Calculated properties

Crystal & Symmetry & System & Functional & Maximum spin magnetic moment on a single atom [μ_B] \\
\hline
SrFeBi$_2$O$_6$ & R3 & uniaxial ε_[0001] = +3%, ε$_⊥$ = 0 & B1WC & 4.086 \\
Mg$_2$BeCo$_5$B$_2$ & P4/mbm & - & PBE & 0.000 \\